Computed values

At the DFT (r2SCAN) level, HfSSe [#12] shows a hole conductivity effective mass (directional harmonic mean) of 0.302 m_e.